Within r²SCAN, La4RuCu [C2/c, monoclinic] is found to have a reflectance at 450 nm of 56 %, a reflectance at 550 nm of 57 %, a reflectance at 633 nm of 59 % and a reflectance at 650 nm of 60 %.
BaLaPd8B2 [P6/mmm, hexagonal] was studied in r²SCAN, where its reflectance at 450 nm equals 50 %, its reflectance at 550 nm equals 54 %, its reflectance at 633 nm equals 52 % and its reflectance at 650 nm equals 51 %.
Within r²SCAN, MgRuGa2 [P21/c, monoclinic] is found to have a reflectance at 450 nm of 42 %, a reflectance at 550 nm of 45 %, a reflectance at 633 nm of 49 % and a reflectance at 650 nm of 49 %.
ThZr2Sn [Cmcm, orthorhombic] was studied in r²SCAN, where its reflectance at 450 nm equals 52 %, its reflectance at 550 nm equals 53 %, its reflectance at 633 nm equals 56 % and its reflectance at 650 nm equals 56 %.
Ru2TaAl [P4/mmm, tetragonal] was studied in r²SCAN, where its reflectance at 450 nm equals 55 %, its reflectance at 550 nm equals 51 %, its reflectance at 633 nm equals 48 % and its reflectance at 650 nm equals 48 %.
Ti3NbIr [P-1, triclinic] was studied in r²SCAN, where its reflectance at 450 nm equals 54 %, its reflectance at 550 nm equals 59 %, its reflectance at 633 nm equals 60 % and its reflectance at 650 nm equals 60 %.
CuPt-ordered InGaSb2 [R3m] was studied in r²SCAN+rVV10, where its reflectance at 450 nm equals 40 %, its reflectance at 550 nm equals 40 %, its reflectance at 633 nm equals 43 % and its reflectance at 650 nm equals 44 %.
Within r²SCAN+rVV10, AuBi2As [R-3m, rhombohedral] is found to have a reflectance at 450 nm of 87 %, a reflectance at 550 nm of 87 %, a reflectance at 633 nm of 88 % and a reflectance at 650 nm of 87 %.
CsRhIrSb2 [I-4m2, tetragonal] was studied in r²SCAN+rVV10, where its reflectance at 450 nm equals 38 %, its reflectance at 550 nm equals 44 %, its reflectance at 633 nm equals 42 % and its reflectance at 650 nm equals 41 %.
Within r²SCAN, Ti5Ta2Co2Zn [P4/mbm, tetragonal] is found to have a reflectance at 450 nm of 53 %, a reflectance at 550 nm of 54 %, a reflectance at 633 nm of 57 % and a reflectance at 650 nm of 57 %.
Ba2AuGa4Al3 [P-4m2] was studied in r²SCAN, where its reflectance at 450 nm equals 57 %, its reflectance at 550 nm equals 59 %, its reflectance at 633 nm equals 55 % and its reflectance at 650 nm equals 55 %.
Mg4Ag3 [R-3, rhombohedral] was studied in r²SCAN, where its reflectance at 450 nm equals 82 %, its reflectance at 550 nm equals 82 %, its reflectance at 633 nm equals 74 % and its reflectance at 650 nm equals 72 %.
Within r²SCAN, DyZn5Al3 [I4/mmm, tetragonal] is found to have a reflectance at 450 nm of 69 %, a reflectance at 550 nm of 66 %, a reflectance at 633 nm of 69 % and a reflectance at 650 nm of 69 %.
Within r²SCAN, CaNiAs [P-6m2, hexagonal] is found to have a reflectance at 450 nm of 42 %, a reflectance at 550 nm of 38 %, a reflectance at 633 nm of 54 % and a reflectance at 650 nm of 55 %.
Within r²SCAN, Ba4InSn3 [Pmm2, orthorhombic] is found to have a reflectance at 450 nm of 43 %, a reflectance at 550 nm of 44 %, a reflectance at 633 nm of 43 % and a reflectance at 650 nm of 43 %.
Y2CO [C2/c, monoclinic] was studied in r²SCAN, where its reflectance at 450 nm equals 26 %, its reflectance at 550 nm equals 27 %, its reflectance at 633 nm equals 28 % and its reflectance at 650 nm equals 28 %.